Calculated properties

## IrAl [Pm-3m], Fe migration by the vacancy mechanism, on Al's site, paired with a vacancy of Al
RPBE on r²SCAN geometries results
remark: not checked against measurements
solute–vacancy binding energy (positive = attractive): -0.07 eV

## alpha-cristobalite SiO₂ (101) surface carrying 4.9 × 10¹⁴ single silanols/cm², band of the antisymmetric Si-Cl stretch of Cl bonded to Si (2 modes per cell) at the reacting site after the step O-SiMe3* + SiCl4 → O-SiCl3* + SiMe3Cl (earlier: SiMe3(NMe2) binds at O-H and loses NMe2 as HNMe2), cell area 1.6 nm²
r²SCAN+rVV10 results
remark: not checked against measurements; the product may have lower forms
IR intensity per cell with the field normal to the surface: 0.4 km/mol